HSE06 on r²SCAN+rVV10 geometries gives an antiparallel MgCl$_{2}$/PtSe$_{2}$ heterobilayer with AbC AcB stacking (MgCl$_{2}$ on top) (anion positions in capital letters, lowest plane first, strained to remove the lattice mismatch) (remark: not checked against measurements) a valence band edge E$_{v}$ at the zone centre relative to the vacuum above the top surface of -5.881 eV, a layer 1 character of the valence-band maximum (bottom layer = 1) of 100 %, a layer 2 character of the valence-band maximum (bottom layer = 1) of 0.00 %, an energy of the conduction band bottom at 0.44 of the Γ-to-M distance, measured from the vacuum level above of -3.976 eV, a layer 1 contribution to the CBM (layers counted from the bottom) of 99 % and a layer 2 contribution to the CBM (layers counted from the bottom) of 1 %.